Task: estimate the AM05 result for Cs4RhO4 (C2/m, #12) (remark: doubtful).
Answer: electron effective mass 3.25 electron masses